Relaxed structures from a DFT study of a regular Ge-Ge bond near the interface of nitrided GeO2 on Ge(001)

They can include metastable forms and reference structures, such as a clean host or a free molecule. Learned potentials proposed many of the starting structures, and made any amorphous part.

A periodic cell (125 Ge, 4 H, 8 N and 56 O atoms, charge -1, net moment 1 μB), relaxed in HSE06:
193
Lattice="11.3532 0 0 0 11.3532 0 0.4159 -0.037 28.0251" pbc="T T T"
O 5.689 5.442 0.249
O 0.22 6.288 0.208
Ge 1.333 0.893 0.888
Ge 6.913 6.601 0.858
Ge 4.463 4.42 1.039
Ge 1.6 7.15 1.018
Ge 10.71 10.618 0.979
Ge 9.592 3.545 1.079
Ge 7.704 1.932 1.191
Ge 5.748 8.566 2.06
Ge 0.227 2.69 2.242
Ge 3.139 11.108 2.196
Ge 8.802 0.053 2.314
Ge 8.658 5.537 2.257
Ge 0.228 8.716 2.277
Ge 5.803 2.84 2.386
Ge 2.963 5.711 2.426
Ge 10.107 7.117 3.547
Ge 7.307 9.843 3.548
Ge 4.382 1.315 3.657
Ge 1.558 4.182 3.686
Ge 4.437 7.189 3.706
Ge 10.144 1.429 3.819
Ge 7.223 4.276 3.806
Ge 1.647 9.984 3.801
Ge 0.141 5.671 5.035
Ge 5.894 11.285 5.022
Ge 2.994 2.779 5.102
Ge 5.82 5.739 5.149
Ge 8.698 8.486 5.051
Ge 0.182 -0.001 5.205
Ge 8.679 2.849 5.173
Ge 3.014 8.519 5.176
Ge 7.264 1.362 6.504
Ge 4.406 4.243 6.506
Ge 10.103 4.289 6.535
Ge 1.584 7.04 6.509
Ge 7.277 7.127 6.537
Ge 4.473 9.933 6.531
Ge 10.101 9.891 6.533
Ge 1.595 1.415 6.588
Ge 5.838 2.807 7.895
Ge 8.69 5.701 7.939
Ge 0.179 8.469 7.922
Ge 3.037 11.333 7.946
Ge 8.685 11.327 7.945
Ge 0.162 2.856 7.964
Ge 2.997 5.642 7.954
Ge 5.856 8.518 7.974
Ge 4.432 1.408 9.345
Ge 7.251 4.255 9.298
Ge 1.619 9.877 9.338
Ge 10.09 1.417 9.379
Ge 1.587 4.242 9.392
Ge 4.421 7.074 9.382
Ge 10.116 7.094 9.364
Ge 7.279 9.932 9.379
Ge 0.19 11.294 10.73
Ge 5.847 0.002 10.758
Ge 3.015 2.799 10.771
Ge 8.641 2.884 10.758
Ge 5.859 5.638 10.769
Ge 0.178 5.688 10.778
Ge 3.011 8.489 10.829
Ge 8.696 8.503 10.771
Ge 1.617 1.329 12.155
Ge 7.193 1.478 12.162
Ge 4.437 4.207 12.184
Ge 10.063 4.324 12.172
Ge 7.289 7.074 12.18
Ge 4.482 9.929 12.207
Ge 10.13 9.895 12.178
Ge 1.576 7.056 12.256
Ge 8.673 0.057 13.438
Ge 11.471 2.782 13.413
Ge 3.04 5.588 13.606
Ge 5.905 8.485 13.61
Ge 3.078 11.332 13.641
Ge 5.766 2.803 13.703
Ge 8.696 5.756 13.689
Ge 11.47 8.452 13.682
Ge 10.048 1.451 14.865
Ge 1.52 4.086 14.854
Ge 7.347 10.027 14.907
Ge 7.281 4.237 14.997
Ge 4.475 7.042 14.996
Ge 1.637 9.883 14.977
Ge 4.373 1.373 15.245
Ge 9.989 7.204 15.297
Ge 11.559 0.075 16.154
Ge 0.341 5.684 16.235
Ge 8.727 2.861 16.346
Ge 2.755 8.13 16.32
Ge 6.032 5.786 16.405
Ge 2.511 2.538 16.513
O 1.692 6.757 16.531
Ge 9.037 9.261 16.512
Ge 5.969 11.279 16.487
O 7.251 6.995 16.928
N 1.225 1.306 17.186
H 9.657 3.705 17.212
N 10.446 10.303 17.17
O 4.956 10.195 17.465
Ge 7.234 1.588 17.772
O 11.55 4.749 17.765
O 5.368 5.241 17.95
O 5.697 2.467 18.026
N 2.955 3.611 18.003
O 3.154 8.261 18.025
N 8.068 9.384 18.119
Ge 7.307 7.777 18.509
Ge 4.692 3.767 18.588
Ge 4.521 9.043 18.705
Ge 1.526 0.638 18.841
Ge 1.555 4.45 18.848
O 11.168 7.875 18.833
Ge 11.078 9.616 18.766
O 1.348 10.247 18.8
O 5.706 7.861 19.141
O 3.172 0.945 19.295
N 8.176 1.124 19.324
Ge 8.412 10.619 19.493
O 1.859 6.001 19.58
O 8.306 6.857 19.556
O 8.482 4.017 19.812
O 10.021 10.194 20.041
O 0.393 0.965 20.116
Ge 0.442 6.868 20.128
O 1.012 3.565 20.238
O 4.122 9.719 20.246
O 4.831 3.784 20.33
Ge 3.888 0.02 20.598
Ge 8.432 2.444 20.631
Ge 8.835 5.569 20.565
O 7.217 10.115 20.639
O 10.556 5.783 20.722
O 5.371 0.881 20.83
Ge 11.63 2.326 21.183
Ge 5.376 2.528 21.424
O 0.998 7.876 21.413
O 9.924 2.419 21.566
O 7.087 2.661 21.772
O 2.876 0.092 21.997
O 8.057 5.667 22.126
Ge 7.341 9.986 22.374
O 8.226 8.483 22.551
O 1.217 2.23 22.665
O 4.17 2.581 22.702
O 5.729 7.237 22.866
Ge 2.788 1.52 23.001
Ge 1.417 7.465 23.049
H 5.97 10.024 23.006
O 8.382 11.284 22.968
Ge 7.455 7.016 23.058
O 1.444 5.694 23.277
O 3.031 8.064 23.341
O 11.527 8.375 23.887
Ge 4.427 7.254 24.032
O 4.066 5.567 24.342
O 3.032 0.922 24.603
Ge 8.603 0.142 24.695
Ge 2.407 5.166 24.682
O 7.77 6.891 24.745
O 9.421 1.638 25.083
Ge 11.1 9.448 25.193
O 9.445 10.035 25.212
O 0.617 10.96 25.233
O 6.946 0.189 25.322
O 2.473 3.539 25.305
H 7.128 4.139 25.411
O 4.874 8.031 25.5
N 8.107 4.253 25.636
O 10.345 5.929 25.766
O 1.801 6.362 25.793
Ge 2.191 0.021 25.856
Ge 8.6 5.95 25.939
O 5.054 2.263 26.069
Ge 8.914 2.797 26.324
O 2.879 9.852 26.258
Ge 3.399 2.672 26.576
Ge 11.649 6.717 26.588
O 11.355 8.446 26.606
Ge 6.28 1.148 26.663
Ge 4.154 8.809 26.939
N 2.3 1.296 27.157
O 10.24 3.392 27.313
N 7.754 1.893 27.398
O 8.268 6.852 27.402
H 10.524 10.317 27.635
Ge 6.266 9.771 27.84
O 5.538 0.139 27.868
O 3.662 3.783 27.902
O 3.201 7.623 27.856

A periodic cell (125 Ge, 4 H, 8 N and 56 O atoms, charge -2), relaxed in HSE06:
193
Lattice="11.3532 0 0 0 11.3532 0 0.4159 -0.037 28.0251" pbc="T T T"
O 0.235 6.275 0.217
O 5.722 5.426 0.263
Ge 6.966 6.574 0.881
Ge 1.382 0.875 0.958
Ge 4.482 4.422 1.049
Ge 1.6 7.162 1.037
Ge 10.717 10.637 0.997
Ge 9.6 3.531 1.109
Ge 7.698 1.931 1.211
Ge 5.804 8.545 1.982
Ge 3.23 10.963 2.081
Ge 0.227 2.672 2.235
Ge 8.798 0.053 2.328
Ge 8.666 5.505 2.273
Ge 0.224 8.73 2.299
Ge 5.779 2.815 2.408
Ge 2.968 5.713 2.431
Ge 10.096 7.118 3.549
Ge 7.29 9.842 3.539
Ge 4.294 1.276 3.616
Ge 1.54 4.188 3.683
Ge 4.442 7.23 3.669
Ge 10.13 1.443 3.83
Ge 7.199 4.272 3.811
Ge 1.655 10.053 3.777
Ge 0.134 5.683 5.031
Ge 8.684 8.497 5.045
Ge 5.857 11.298 4.99
Ge 2.991 2.783 5.086
Ge 5.797 5.761 5.13
Ge 2.997 8.55 5.141
Ge 0.166 0.003 5.203
Ge 8.657 2.859 5.178
Ge 7.239 1.358 6.489
Ge 4.388 4.257 6.492
Ge 10.094 4.299 6.531
Ge 1.586 7.058 6.49
Ge 7.263 7.133 6.527
Ge 4.463 9.939 6.517
Ge 10.086 9.903 6.53
Ge 1.581 1.43 6.578
Ge 3.025 -0.011 7.931
Ge 5.824 2.816 7.878
Ge 2.986 5.655 7.943
Ge 8.677 5.709 7.931
Ge 0.172 8.479 7.909
Ge 8.665 11.333 7.938
Ge 0.151 2.863 7.959
Ge 5.843 8.525 7.965
Ge 4.418 1.418 9.334
Ge 7.237 4.261 9.289
Ge 1.608 9.888 9.329
Ge 10.074 1.425 9.371
Ge 1.574 4.254 9.384
Ge 4.407 7.083 9.375
Ge 10.105 7.105 9.353
Ge 7.263 9.94 9.374
Ge 0.176 11.303 10.722
Ge 5.831 0.013 10.751
Ge 3.002 2.808 10.762
Ge 8.627 2.892 10.752
Ge 5.847 5.646 10.761
Ge 0.165 5.697 10.771
Ge 2.998 8.499 10.823
Ge 8.684 8.512 10.763
Ge 1.605 1.337 12.148
Ge 7.181 1.485 12.158
Ge 4.426 4.213 12.176
Ge 10.051 4.332 12.167
Ge 7.279 7.081 12.173
Ge 4.469 9.938 12.203
Ge 10.119 9.902 12.173
Ge 1.563 7.065 12.25
Ge 8.662 0.064 13.435
Ge 11.46 2.791 13.41
Ge 3.066 -0.013 13.637
Ge 3.028 5.595 13.598
Ge 5.894 8.492 13.605
Ge 5.755 2.81 13.698
Ge 8.685 5.764 13.686
Ge 11.458 8.46 13.679
Ge 10.039 1.457 14.862
Ge 1.513 4.092 14.852
Ge 7.339 10.03 14.907
Ge 7.27 4.244 14.995
Ge 4.464 7.046 14.991
Ge 1.628 9.889 14.975
Ge 4.364 1.379 15.241
Ge 9.98 7.208 15.295
Ge 11.55 0.08 16.153
Ge 0.335 5.69 16.234
Ge 8.719 2.868 16.344
Ge 2.747 8.135 16.317
Ge 6.019 5.791 16.404
Ge 2.504 2.544 16.511
O 1.678 6.769 16.544
Ge 9.029 9.264 16.513
Ge 5.962 11.287 16.483
O 7.234 7.004 16.929
N 1.216 1.312 17.188
H 9.647 3.713 17.211
N 10.44 10.305 17.172
O 4.957 10.206 17.476
Ge 7.23 1.591 17.771
O 11.545 4.751 17.764
O 5.695 2.471 18.032
N 2.95 3.614 18.005
O 5.36 5.245 17.952
O 3.154 8.265 18.022
N 8.063 9.386 18.126
Ge 7.299 7.779 18.512
Ge 4.686 3.769 18.591
Ge 4.517 9.05 18.708
Ge 1.52 0.643 18.84
Ge 1.548 4.452 18.849
O 11.168 7.88 18.845
Ge 11.074 9.619 18.767
O 1.343 10.252 18.8
O 5.701 7.87 19.151
O 3.167 0.948 19.294
N 8.171 1.124 19.325
O 8.302 6.849 19.547
Ge 8.406 10.62 19.5
O 1.855 6.002 19.582
O 8.478 4.016 19.813
O 10.018 10.198 20.042
O 0.39 0.967 20.119
Ge 0.442 6.871 20.139
O 1.006 3.564 20.237
O 4.111 9.724 20.247
O 4.826 3.785 20.333
Ge 3.879 0.026 20.602
Ge 8.428 2.443 20.632
Ge 8.832 5.569 20.566
O 10.553 5.78 20.717
O 7.222 10.118 20.657
O 5.364 0.883 20.828
Ge 11.628 2.327 21.189
Ge 5.368 2.528 21.429
O 1 7.868 21.428
O 9.92 2.421 21.566
O 7.081 2.66 21.772
O 2.863 0.1 21.995
O 8.058 5.663 22.125
Ge 7.368 9.983 22.392
O 8.243 8.472 22.549
O 1.213 2.233 22.67
O 4.162 2.579 22.703
O 5.746 7.232 22.881
Ge 2.781 1.517 23.02
H 6.001 10.021 23.033
O 8.417 11.278 22.972
Ge 7.47 7.01 23.077
Ge 1.429 7.455 23.067
O 1.451 5.683 23.28
O 3.049 8.048 23.332
O 11.551 8.383 23.897
Ge 4.437 7.237 24.044
O 4.073 5.545 24.32
O 3.032 0.906 24.608
Ge 8.63 0.142 24.706
Ge 2.418 5.149 24.687
O 7.806 6.878 24.756
O 9.459 1.625 25.106
Ge 11.121 9.443 25.217
O 9.464 10.024 25.208
O 6.966 0.215 25.296
O 2.49 3.522 25.307
O 0.64 10.95 25.27
H 7.148 4.127 25.416
O 4.881 7.991 25.517
N 8.136 4.23 25.611
O 10.382 5.916 25.744
O 1.819 6.355 25.788
Ge 2.215 0.02 25.896
Ge 8.638 5.921 25.944
O 5.059 2.231 26.093
O 2.94 9.858 26.25
Ge 8.928 2.785 26.343
Ge 3.41 2.664 26.602
Ge 11.669 6.701 26.598
O 11.371 8.43 26.619
Ge 6.298 1.121 26.678
Ge 4.186 8.795 26.967
N 2.31 1.298 27.186
O 10.237 3.405 27.332
N 7.764 1.885 27.41
O 8.33 6.801 27.415
H 10.519 10.323 27.658
O 3.175 7.631 27.847
Ge 6.346 9.716 27.799
O 5.593 0.084 27.878
O 3.682 3.809 27.892

A periodic cell (250 Ge, 8 H, 16 N and 112 O atoms, charge -1, net moment 1 μB), relaxed in HSE06:
386
Lattice="11.3532 11.3532 0 -11.3532 11.3532 0 0.4159 -0.037 28.0251" pbc="T T T"
O -5.809 11.373 0.149
O 0.232 6.25 0.22
O -5.669 16.797 0.223
O 5.654 16.842 0.211
O 0.125 17.612 0.193
Ge -4.405 6.566 0.807
Ge -6.827 10.055 0.78
Ge -4.445 17.958 0.837
Ge -10.163 12.3 0.869
Ge 1.321 12.255 0.862
Ge 1.6 7.144 1.011
Ge -0.638 10.598 0.952
Ge -6.868 15.751 1.011
Ge 4.455 15.783 1.005
Ge 1.495 18.443 1.029
Ge -0.717 21.962 0.975
Ge -1.793 3.555 1.059
Ge -1.76 14.909 1.069
Ge -3.626 13.273 1.203
Ge 7.683 13.284 1.171
Ge 5.724 8.569 2.042
Ge -5.466 8.459 2.085
Ge 0.17 2.734 2.232
Ge -2.707 5.534 2.24
Ge 3.11 11.143 2.202
Ge 0.226 14.049 2.216
Ge -2.709 16.891 2.232
Ge 0.212 8.699 2.267
Ge -8.391 11.284 2.251
Ge -2.522 11.406 2.303
Ge 8.751 11.402 2.316
Ge 0.154 20.048 2.263
Ge 2.973 5.69 2.392
Ge -5.526 14.202 2.378
Ge 5.79 14.206 2.363
Ge 2.941 17.043 2.402
Ge -1.262 7.116 3.533
Ge 7.282 9.822 3.54
Ge -4.018 9.874 3.544
Ge 4.389 12.679 3.647
Ge -1.288 18.457 3.556
Ge 1.549 4.195 3.663
Ge -6.918 7.164 3.667
Ge 4.434 7.169 3.68
Ge -6.964 12.72 3.665
Ge 1.554 15.522 3.682
Ge -1.227 1.421 3.799
Ge -4.135 4.266 3.791
Ge -9.738 9.92 3.78
Ge 1.645 9.955 3.784
Ge -1.185 12.779 3.808
Ge -4.121 15.634 3.804
Ge 0.129 5.672 5.023
Ge -2.662 8.481 5.047
Ge -5.476 11.285 5.009
Ge 5.887 11.279 5.016
Ge 0.132 17.018 5.022
Ge -5.537 5.728 5.133
Ge 5.816 5.738 5.139
Ge -8.378 14.148 5.099
Ge 2.989 14.122 5.098
Ge -2.675 19.844 5.058
Ge -2.679 2.841 5.162
Ge -8.315 8.507 5.153
Ge 3.018 8.497 5.161
Ge -11.166 11.347 5.173
Ge 0.198 11.343 5.192
Ge -2.663 14.195 5.155
Ge -1.258 4.285 6.52
Ge 1.575 7.04 6.494
Ge -4.09 7.123 6.524
Ge -6.884 9.931 6.52
Ge -1.254 9.895 6.516
Ge 4.465 9.923 6.515
Ge -4.089 12.719 6.485
Ge 7.258 12.713 6.494
Ge -6.955 15.605 6.493
Ge -1.253 15.636 6.526
Ge 4.398 15.596 6.492
Ge 1.585 18.39 6.482
Ge -4.09 18.477 6.534
Ge -1.25 21.249 6.513
Ge -9.768 12.764 6.573
Ge 1.595 12.759 6.586
Ge 2.986 5.643 7.947
Ge -2.67 5.698 7.927
Ge 0.172 8.469 7.913
Ge -8.324 11.332 7.934
Ge -2.673 11.328 7.934
Ge 3.036 11.322 7.94
Ge 8.687 11.331 7.935
Ge -5.523 14.162 7.88
Ge 5.833 14.162 7.885
Ge 2.991 16.995 7.945
Ge -2.669 17.05 7.929
Ge 0.182 19.824 7.905
Ge 0.152 2.85 7.955
Ge -5.502 8.515 7.97
Ge 5.848 8.518 7.972
Ge 0.158 14.203 7.958
Ge -4.108 4.255 9.287
Ge -9.738 9.877 9.327
Ge 1.611 9.876 9.329
Ge -6.925 12.759 9.33
Ge 4.429 12.758 9.332
Ge -4.108 15.606 9.284
Ge -1.238 18.445 9.345
Ge -1.269 1.418 9.376
Ge 1.579 4.237 9.381
Ge -6.94 7.074 9.372
Ge -1.245 7.092 9.351
Ge 4.412 7.075 9.372
Ge -4.077 9.932 9.37
Ge 7.279 9.932 9.368
Ge -1.27 12.77 9.373
Ge 1.582 15.593 9.383
Ge 0.185 11.293 10.727
Ge 0.187 22.647 10.727
Ge -2.72 2.889 10.757
Ge 0.17 5.685 10.773
Ge -2.659 8.503 10.766
Ge 3.002 8.488 10.825
Ge -5.511 11.358 10.752
Ge 5.847 11.359 10.752
Ge -8.343 14.148 10.762
Ge 3.011 14.147 10.763
Ge -2.721 14.241 10.755
Ge -5.499 16.989 10.76
Ge 0.17 17.04 10.772
Ge 5.855 16.989 10.763
Ge 3.004 19.843 10.825
Ge -2.654 19.857 10.762
Ge -1.3 4.327 12.17
Ge -4.069 7.074 12.169
Ge 1.571 7.056 12.25
Ge -6.878 9.93 12.198
Ge -1.224 9.894 12.176
Ge 4.475 9.93 12.197
Ge -9.738 12.681 12.15
Ge 1.613 12.682 12.15
Ge -4.165 12.833 12.158
Ge 7.188 12.835 12.159
Ge -6.915 15.554 12.171
Ge 4.437 15.553 12.172
Ge -1.301 15.68 12.169
Ge -4.067 18.427 12.164
Ge 1.57 18.41 12.248
Ge -1.222 21.246 12.176
Ge 0.115 2.787 13.411
Ge -2.687 11.409 13.438
Ge 8.667 11.409 13.437
Ge 0.115 14.141 13.412
Ge 3.042 5.586 13.596
Ge -5.455 8.482 13.605
Ge 5.899 8.48 13.603
Ge -8.279 11.329 13.639
Ge 3.075 11.33 13.639
Ge 3.036 16.937 13.593
Ge -2.669 5.76 13.688
Ge 0.118 8.454 13.683
Ge -5.592 14.156 13.701
Ge 5.763 14.159 13.704
Ge -2.671 17.113 13.687
Ge 0.118 19.806 13.683
Ge 1.525 4.093 14.848
Ge -4.019 10.025 14.903
Ge 7.335 10.024 14.901
Ge -1.31 12.809 14.859
Ge 10.041 12.809 14.858
Ge 1.523 15.443 14.853
Ge 4.471 7.037 14.996
Ge 1.637 9.883 14.978
Ge -4.082 15.593 14.992
Ge 7.276 15.594 14.995
Ge 4.464 18.391 14.985
Ge 1.637 21.237 14.978
Ge -6.986 12.728 15.238
Ge 4.368 12.729 15.239
Ge -1.373 7.21 15.289
Ge -1.372 18.56 15.288
Ge 0.199 0.077 16.148
Ge 0.337 5.69 16.227
Ge 0.203 11.431 16.152
Ge 0.338 17.042 16.234
Ge -2.628 2.867 16.344
Ge 2.753 8.129 16.328
Ge -2.629 14.223 16.339
Ge 2.754 19.482 16.324
Ge -5.331 5.794 16.401
Ge 6.025 5.784 16.417
Ge 2.502 2.543 16.507
Ge -2.321 9.274 16.514
Ge 9.033 9.268 16.511
Ge -5.386 11.281 16.485
Ge 5.967 11.279 16.484
Ge 2.506 13.896 16.514
O 1.669 18.132 16.549
O 1.671 6.774 16.553
O -4.135 7.028 16.912
O 7.246 6.988 16.938
N 1.221 1.31 17.178
H -1.7 3.714 17.208
N -0.904 10.304 17.172
N 10.448 10.301 17.169
N 1.228 12.658 17.186
H -1.703 15.073 17.204
O -6.38 10.189 17.472
O 4.969 10.195 17.475
O 0.181 4.751 17.753
Ge 7.231 12.946 17.77
Ge -4.121 12.951 17.769
O 0.191 16.115 17.767
O 5.36 16.605 17.945
N 2.94 3.605 18.005
O 5.354 5.239 17.957
O 3.165 8.259 18.029
O -5.657 13.825 18.041
O 5.695 13.829 18.015
N 2.948 14.964 18.007
O 3.172 19.602 18.024
N -3.279 9.389 18.127
N 8.075 9.38 18.121
Ge -4.046 7.783 18.504
Ge 7.314 7.775 18.516
Ge -6.677 15.117 18.594
Ge 4.688 15.126 18.581
Ge -6.821 9.039 18.71
Ge 4.53 9.043 18.713
Ge 1.536 4.448 18.84
Ge -0.275 9.621 18.772
O 1.35 10.247 18.802
Ge -9.82 11.995 18.829
Ge 1.532 11.991 18.839
Ge 1.548 15.812 18.849
Ge -0.273 20.979 18.77
O 1.352 21.605 18.791
O -0.192 7.882 18.856
O -0.164 19.242 18.869
O -5.632 7.869 19.172
O 5.714 7.86 19.152
O -8.168 12.296 19.27
O 3.177 12.299 19.297
N -3.172 12.49 19.316
N 8.167 12.477 19.325
O -3.025 6.83 19.5
Ge -2.936 10.633 19.492
Ge 8.41 10.62 19.49
O 1.841 5.996 19.573
O 1.876 17.356 19.586
O -3.024 18.215 19.554
O -2.858 4.016 19.825
O -2.823 15.384 19.813
O -1.33 10.208 20.045
O 10.021 10.21 20.041
O 0.412 0.967 20.114
Ge 0.433 6.865 20.141
O 0.404 12.322 20.117
O 0.958 3.587 20.231
O -7.234 9.718 20.246
O 0.975 14.938 20.234
Ge 0.485 18.245 20.159
O 4.124 9.722 20.252
O -6.56 15.127 20.34
O 4.839 15.145 20.321
Ge -2.535 5.577 20.567
O -4.136 10.148 20.641
O 7.208 10.096 20.622
Ge -7.464 11.376 20.581
Ge 3.893 11.377 20.601
Ge -2.914 13.809 20.623
Ge 8.432 13.792 20.634
Ge -2.481 16.937 20.568
O -0.822 5.818 20.779
O -5.982 12.233 20.83
O 5.375 12.24 20.834
O -0.77 17.189 20.776
Ge 0.268 2.326 21.177
Ge 0.27 13.683 21.179
O 1.045 7.843 21.424
Ge -5.982 13.878 21.424
Ge 5.381 13.891 21.416
O 1.103 19.25 21.426
O -1.434 2.392 21.574
O -1.434 13.755 21.574
O -4.269 14.03 21.755
O 7.089 14.023 21.775
O -8.494 11.455 21.967
O 2.888 11.46 22.007
O -3.386 5.693 22.094
O -3.284 17.016 22.117
Ge -4.023 10.004 22.371
Ge 7.315 9.973 22.356
O -3.139 8.496 22.527
O 8.223 8.485 22.559
O 1.218 2.248 22.656
O 1.217 13.601 22.657
O -7.167 13.906 22.729
O 4.173 13.966 22.692
O 5.73 7.233 22.844
O 8.337 11.29 22.944
O -5.635 7.345 23.001
Ge 1.46 7.398 23.049
H 5.942 10 22.982
H -5.397 10.055 22.991
O -2.97 11.267 23.011
Ge -8.576 12.869 22.987
Ge 2.792 12.904 22.987
Ge -3.899 18.361 23.041
Ge -3.907 7.045 23.067
Ge 1.466 18.867 23.081
O 1.508 5.629 23.284
O 1.567 17.096 23.279
O 3.053 8.022 23.381
O 3.042 19.513 23.487
O 0.206 8.276 23.903
O 0.163 19.736 23.874
Ge 4.462 7.217 24.045
Ge -6.906 7.38 24.19
O 4.132 5.521 24.342
O -8.399 12.202 24.576
O 3.028 12.339 24.603
O 4.117 17.057 24.567
Ge 2.481 5.087 24.677
O -3.538 6.9 24.74
Ge -2.706 11.396 24.737
Ge 8.551 11.487 24.671
Ge 2.446 16.582 24.735
O -3.632 18.197 24.733
O -1.932 12.915 25.121
O 9.388 12.972 25.063
Ge -0.179 9.383 25.189
O -1.84 9.944 25.216
O 9.343 9.993 25.178
O 0.661 10.912 25.201
Ge -0.349 20.785 25.171
O 0.442 22.35 25.218
O 2.594 3.44 25.258
O 6.899 11.544 25.304
O 2.493 14.938 25.297
H -4.215 15.425 25.3
O -4.335 11.323 25.435
H 7.143 15.511 25.374
O 4.909 7.972 25.525
N -3.236 4.255 25.629
N -3.26 15.549 25.606
O -6.481 8.231 25.66
O -1.045 17.247 25.707
O -0.969 5.906 25.755
O 1.858 6.218 25.839
Ge -9.328 11.386 25.81
Ge 2.219 11.375 25.828
O 1.743 17.756 25.81
Ge -2.711 5.943 25.915
Ge -2.789 17.253 25.909
O 5.053 13.639 26.064
O -8.754 9.792 26.182
O 2.974 9.876 26.178
O -6.324 13.234 26.165
Ge -2.45 14.11 26.32
Ge 8.902 14.135 26.305
Ge 0.352 6.658 26.584
O 0.113 8.398 26.607
Ge -7.916 13.907 26.571
Ge 3.392 14.029 26.553
Ge 0.211 18.059 26.57
O -0.115 19.783 26.59
Ge 6.257 12.502 26.652
Ge -4.975 12.277 26.766
Ge 4.181 8.803 26.926
Ge -7.483 8.872 26.96
N -9.103 12.601 27.149
N 2.296 12.648 27.135
O -1.12 3.368 27.297
O -1.137 14.751 27.3
O -3.052 6.857 27.373
N -3.587 13.213 27.419
N 7.74 13.238 27.381
O -3.073 18.156 27.381
H -0.831 10.279 27.613
H 10.485 10.309 27.618
O 3.149 7.677 27.831
O 3.743 3.697 27.851
Ge 6.265 9.79 27.854
O 5.514 11.504 27.866
O 3.647 15.134 27.891
O 3.11 18.931 27.868
